Computed values

aqueous cleavage of the Ge-Si bond of GeH-Si at a corner of a ten-atom cage cut from silicon and capped with H, as on a (111) face, with Si elsewhere (a cluster model of SiGe) by HF2⁻, 3 further explicit waters, etchant at 1 mol/L, direct path with no adduct
functional: LC-ωPBE-D3(BJ)/SMD//B3LYP-D4
remark: this method missed its lab check
Gibbs energy of the reactant complex relative to the separated reactants (25 °C): 28.6 kJ/mol
Gibbs energy of the transition state relative to the separated reactants (Ge-F forms, Ge-Si breaks and H transfer, 25 °C): 188.9 kJ/mol
Gibbs energy of the product complex relative to the separated reactants (25 °C): 57.4 kJ/mol

underdense amorphous InGaZnO4 of density 5.24 g/cm³, Zn atom (bonded to 5 O at 1.91 to 2.21 Å), defect-free, quenched sample 1
functional: r²SCAN with semicore states
remark: such values missed their lab check; a learned potential made the glass
quadrupole coupling C_Q of ⁶⁷Zn: -28.3 MHz

Fd-3m Si_(1−x)Te_x with x = 1.85% (9.2×10²⁰ substitutional Te atoms per cm³), periodic array of neutral dopants, at the undoped r2SCAN lattice, no spin-orbit coupling
functional: DFT-r2SCAN
remark: not checked against measurements
Fermi level above the conduction band edge (undoped host with as many electrons in jellium): 0.383 eV

gas-phase dissociative ionization e⁻ + ZrF4(thf) → ZrF3(thf) + F⁺ + 2 e⁻, thf: tetrahydrofuran
functional: PBE0-D3(BJ)//ωB97X-D3(BJ)
remark: not checked against measurements
thermochemical threshold energy at 0 K: 24.04 eV

amorphous multicomponent oxide with In, Ga and Zn cations in a mole ratio of 10:1:1, In atom (neighbours O at 2.08, 2.11, 2.21 and 2.39 Å; H at 1.80 Å; nearest metal Ga at 3.29 Å; 1.8 Å from the defect) at interstitial H (charge -1; as H on metal; nearest metals In at 1.8 Å, In at 2.7 Å, In at 2.7 Å, In at 3.1 Å and In at 3.1 Å)
functional: LAK on r²SCAN geometries
remark: such values missed their lab check, which had only other elements; a learned potential made the glass; usually not the lowest form at this charge
quadrupole coupling C_Q of ¹¹⁵In: -274 MHz
field-gradient asymmetry η: 0.62

cubic Cu [Fm-3m], Si_Cu + O_i defect complex, 108-site supercell, 1.67 Å apart, sharing no host neighbours, O beside 4 Cu
functional: DFT-r2SCAN
remark: not checked against measurements
binding energy (positive if they attract): 0.644 eV

clean CoSi2(111) surface with Si–Co–Si trilayer termination
functional: RPBE ΔSCF on r²SCAN+rVV10 geometries
remark: its lab check passed, but had no case like this; its calibration, in a metal, may not carry over
core-level Co 2p3/2 binding energy (interior line, in the bulk, from the Fermi level, calibrated to one measured line): 778.61 eV

alpha-quartz O2Si [P3_221], defect pair of substitutional hafnium on the silicon site and the oxygen vacancy, charge +1, spin 1/2, about C1 symmetry, nucleus: Hf with 3 O at 1.88 Å, part of the defect, 3.02 Å from the atom with the most spin
functional: PBEsol on HSE06 geometries
remark: this charge is never the stable one
net spin on the atom (in its Voronoi cell): 0.284 electrons

layer-ordered wurtzite AlN with Sc on 25% of cation sites, all in every second (0001) cation layer, stress-free, Al36Sc12N48 cell
functional: HSE06 on r²SCAN+rVV10 geometries
remark: this method missed its lab check
calculated band gap (counting any defect levels): 4.86 eV

freestanding Ga2O3 membrane with (001) faces and 6 cation layers, taken from the β polymorph (C2/m), indexed on a 12.2 × 3.0 × 5.8 Å cell, 2×1 cell, with 2 HF taken up on each face per 37 Å² cell
functional: r²SCAN+rVV10
remark: not checked against measurements; sensitive to the arrangement of H; the k-mesh can miss a band edge
electron affinity (from the bulk band edge, mean of both faces): 5.61 eV

180° wall between polar domains on the (11-20) plane of wurtzite GaN, the armchair inversion boundary, at +5% biaxial strain across the polar axis
functional: DFT-PBEsol
remark: not checked against measurements
wall energy: 267.4 mJ/m²
barrier for the whole wall to move one step: 215.5 mJ/m²
change in polarization across the wall: 234.3 μC/cm²

CHCHC(ads) → CHC(ads) + CH(ads) on Si-terminated t-MoSi2(112)
functional: harmonic transition-state theory on RPBE//rev-vdW-DF2
remark: the surface itself rearranges; a much lower path may exist
log10 of the backward rate constant in s⁻¹ (300 °C, per site at unit coverages): -7.6

a-Si2N2O, reaction Si-O + H2 → Si-H + H-O of one molecule with one Si-O bond, at one 1.64 Å bond picked for a low transition state, with the attacked Si bonded to 1 O and 3 N, and the leaving O to 2 Si at an angle of 115° to the bond, before the molecule comes
functional: r²SCAN+rVV10
remark: a learned potential made the glass
Bader charge of the attacked Si: 3.14 e
Bader charge of the leaving O: -1.64 e

rutile TiO2 with 1 Al for Ti and 1 interstitial H in 8 formula units, lowest arrangement found, stress-free, space group P1, the ideal rutile cell's axes a ≤ b
functional: DFT (LDA)
remark: the same calculation in PBEsol on the r2SCAN+rVV10 structure missed its lab check
optical permittivity along a: 6.52
optical permittivity along b: 6.62
optical permittivity along c: 7.57

amorphous In-Zn oxide (In:Zn = 1:1), O atom (bonded to 2 In and 2 Zn; 2.77 Å from the defect) at an O vacancy holding one H (charge -1; as H on metal; the missing O was bonded to 2 In and 1 Zn; nearest metals In at 1.6 Å, In at 1.8 Å, Zn at 2.3 Å, In at 3.2 Å and In at 3.3 Å)
functional: HSE06 on r²SCAN geometries
remark: such values missed their lab check; a learned potential made the glass; the structure isn't a minimum in HSE06; it may ionize in a larger cell; metals trap two of the electrons, and in HSE06 such forms are almost never as stable as charge +1
quadrupole coupling C_Q of ¹⁷O: 2.88 MHz

amorphous In-Ga-O with In:Ga = 2:1, In atom (bonded to 6 O; to 7 O without the defect; 3.93 Å from the defect) at interstitial H (charge +1; as a hydroxyl; nearest metals Ga at 2.5 Å, Ga at 2.6 Å, Ga at 2.6 Å, In at 2.8 Å and In at 2.9 Å)
functional: DFT-r2SCAN
remark: not checked against measurements; a learned potential made the glass; without the cell's charged background, about 0.2 eV higher per unit of positive charge; with the core hole its sign may differ
initial-state In 1s binding-energy shift (relative to its element's mean in the defect-free film): 0.45 eV
initial-state In 1s binding-energy shift (relative to the same atom without the defect): -0.12 eV

cleavage of hydrogen from surface-bound CH3N, with CH2N and H both staying adsorbed, on NbSi2(10-12) terminated by silicon
functional: optB88-vdW//rev-vdW-DF2
remark: not checked against measurements; the surface itself rearranges
reaction energy (each species adsorbed separately): 0.26 eV

near-interface regular oxygen atom, a-Al2O3 on a-InGa3Zn2O8, 1.2 Å into the amorphous Al2O3 from interface 2, total charge +1, reaction: O-H → H on another O, sought towards the channel's middle
functional: DFT-r2SCAN
remark: one path at one site in one model; not checked against measurements
forward barrier: 0.88 eV

unsupported 6-cation-layer ZrO2 (100) slab cleaved from the monoclinic P21/c phase, with 1 H2O taken up on each face per 28 Å² cell
functional: LDA on r²SCAN+rVV10 geometries
remark: not checked against measurements; sensitive to the arrangement of H
magnitude of the difference between its faces' vacuum levels: 0.00 eV

anatase TiO2(001) with 4.7 terminal OH nm⁻², after F substitution of 1.6 OH nm⁻², 1.28 nm² cell
functional: r²SCAN+rVV10
remark: a rebuilt layer, which a real surface needn't reach
mean Bader charge before the modification (surface Ti bonded to 1 F of the added atoms): 2.31 e
mean Bader charge after the modification (surface Ti bonded to 1 F of the added atoms): 2.35 e
mean length of the intact back bonds to O before the modification (surface Ti bonded to 1 F of the added atoms): 1.954 Å
mean length of the intact back bonds to O after the modification (surface Ti bonded to 1 F of the added atoms): 1.935 Å

the gas-phase reaction Si(CH3)3(NHSi(CH3)3) + SiCl(OSiH3)3 → SiCl(CH3)3 + Si(CH3)3(NHSi(OSiH3)3), second reactant: a molecular model of a chloride; surface modeled: silica
functional: PBE0-D3(BJ)//ωB97X-D3(BJ)
remark: not checked against measurements; part of the path wasn't followed, so the barrier may be higher
activation enthalpy at 298 K (from separated reactants, singlet path): 70.4 kJ/mol

Cl-covered Ge(110), reaction GeH4(g) + Cl* → GeH3* + HCl(g) (exchange with a surface group; the two bonds swap partners) at a surface Ge atom, 1.36 nm² cell
functional: r²SCAN+rVV10
remark: not checked against measurements; a state may be no true minimum; includes the strain of a crowded layer
reaction energy (from the separated reactants to the adsorbed products, before desorption): 2.03 eV

gas-phase reaction SiH2(NEt2)2 + HF → SiH2F(NEt2) + HNEt2
functional: r²SCAN-D4//PBE0-D3(BJ)
remark: not checked against measurements; the barrier from the reactants' complex may be much higher
activation enthalpy at 298 K (one step, from separated reactants): -4.0 kJ/mol

the gas-phase dissociative ionization e⁻ + Ta(NEt)I3 → TaI3 + NEt⁺ (rearranged) + 2 e⁻
functional: r²SCAN-D4//ωB97X-D3(BJ)
remark: not checked against measurements; a ground state's spin is unsure
thermochemical threshold energy at 0 K: 13.02 eV